At the r2SCAN level, Sr2CaZn (P4mm, no. 99) shows a mean net atomic charge of Sr from Bader analysis of 0.69 e, a mean net atomic charge of Ca from Bader analysis of 0.56 e and a mean net atomic charge of Zn from Bader analysis of -1.94 e.
At the r2SCAN+rVV10 shifted to the HSE06 gap level, C14H10O4N2 (P-1) shows a calculated absorption threshold measured from the band-gap energy of 0.49 eV, a direct absorption onset at α = 10 μm⁻¹ of 3.59 eV, a linear absorption coefficient (direct transitions, 589 nm) of 0.00 per μm and an ideal PCE at 0.5 μm absorber thickness (direct transitions only) of 1.9 %.
At the r2SCAN level, Hf3Zr2Pt2 (C2/m, no. 12) shows a product of resistivity and electron mean free path along the least favourable axis of 28.7 ×10⁻¹⁶ Ω m².
According to r2SCAN, Zr3Ni8Pt (R3m) has a Drude plasma frequency of 1.95 eV, an rms band velocity at the Fermi level of 1.70 ×10⁵ m/s, a figure of merit ρ0λ of 23.3 ×10⁻¹⁶ Ω m², a smallest intraband plasma frequency of 1.95 eV, a largest intraband plasma frequency of 1.96 eV and a resistivity scaling figure of merit ρλ for the best axis of 22.8 ×10⁻¹⁶ Ω m².
According to r2SCAN, Y2ScRh (Imm2, no. 44) has a mean atomic volume of 24.4 A^3/atom.
According to r2SCAN, MgZrPd2Al2 (P-3m1) (remark: metallic, and in good metals electrons carry most of the heat) has a Pugh ratio (K/G) of 2.48, a longitudinal wave speed cL of 5.41 km/s, a transverse acoustic velocity of 2.77 km/s, a mean sound velocity vm of 3.10 km/s, a Debye temperature of 360 K and a theoretical minimum κL of 0.93 W/mK.
According to r2SCAN, Ce2SnO2 (I4/mmm, no. 139) has a crystallographic density Dx of 6.66 g/cm^3.
According to r2SCAN, Sc2RuCu (P4/mmm, no. 123) has a ΔHf of -0.47 eV atom⁻¹.
At the r2SCAN level, Hf4BN3 (Pm-3m) shows an ε1 at 633 nm of -3.2 and an imaginary part of the relative permittivity at 633 nm of 12.
According to r2SCAN, Ba2ZrIrO6 (Fm-3m) has a calculated bandgap of 0.00 eV.
According to r2SCAN, V12CuGe3 (Pmmm, no. 47) has a number of electrons in occupied 3d states per V atom of 4.0, an EF-referenced center of mass of the occupied V 3d partial DOS of -1.58 eV, a number of electrons in occupied 3d states per Cu atom of 9.6, an EF-referenced center of mass of the occupied Cu 3d partial DOS of -3.78 eV, a number of electrons in occupied 4s states per Ge atom of 1.3 and an EF-referenced center of mass of the occupied Ge 4s partial DOS of -9.72 eV.
According to r2SCAN, Ta6Mo5Sn (Immm, no. 71) has a mean atomic volume of 17.1 A^3/atom.